Simulation summary

When Cu substituting for Si at the Σ5 (001) twist grain boundary in diamond-cubic Si (substituting for Si 1.9 Å from the boundary plane, charge 0, one solute atom per 1.48 nm²) is calculated with r²SCAN (remark: not checked against measurements), the energy of the segregated solute minus that of the solute on a substitutional site in bulk Si is -1.09 eV.